Calculated properties

At the HSE06 level, the (11-20) surface of HfCu2 (P6/mmm) (10.6 Å film) (remark: doubtful: it includes the strain energy of another functional's geometry) shows a surface energy σ of 1.99 J/m^2. According to LDA, the (100) face of Al2Ta3 (P4/mbm, no. 127) (17.3 Å film) (remark: doubtful: it includes the strain energy of another functional's geometry) has a surface energy σ of 2.93 J/m^2. According to PBEsol, Pb substituting for Sb (4-fold site) in LaIrPdSb2 (Cmme) (1 in 12) has a density of states within about 0.4 eV of the Fermi energy of 0.456 states/eV per atom. At the r²SCAN level, FFeO3Sr2 (I4mm, no. 107) shows a lattice constant a of 3.854 Å and a lattice parameter c of 13.04 Å. According to r²SCAN+D3(BJ), a substitutional Na impurity at the Ca site (next to 12 Au and 2 Ca) in Au3BiCa2 (P6/mmm, no. 191) (1 in 12) (remark: doubtful: it includes the strain energy of another functional's geometry) has a substitution energy E_sub of 1.91 eV. At the r²SCAN+rVV10 level, the (001) face of Co5Mn6Ni (Immm, no. 71) (6.0 Å film) (remark: doubtful) shows a near-EF spin polarization of -20.21 %. At the PBEsol level, Pb substituting for Ga in GaSn2Sb (I-42d) (1 in 8) shows a density of states within about 0.4 eV of the Fermi energy of 0.203 states/eV per atom. At the HSE06 level, the (100) face of Mg2S5Zn3 (I-4m2, no. 119) (7.7 Å film) shows a mean nearest-neighbour (NN) spacing of 2.320 Å, a vertical distance between the film's topmost and bottommost nuclei of 6.337 Å and a shortest interatomic distance of 2.277 Å. At the r²SCAN level, a neutral Pb-on-Sc antisite defect in full-Heusler PbPd2Sc (32-atom cell, from the pure elements) shows a formation enthalpy of 2.41 eV. At the HSE06 level, Cs2AuCuSe2 (C2/m) shows a volume of 39.5 Å³ per atom. According to r²SCAN, delafossite CuO2Y (R-3m, no. 166) has a lattice constant a of 3.533 Å and a lattice parameter c of 17.00 Å. When it is measured, a = 3.533, c = 17.136 Å (delafossite). At the BEEF-vdW level, a substitutional Co impurity at the Ni site (next to 8 Ni and 4 V) in Ni5V4 (I4/mmm, no. 139) (1 in 15) (remark: doubtful: it includes the strain energy of another functional's geometry) shows a substitution energy E_sub of 0.26 eV.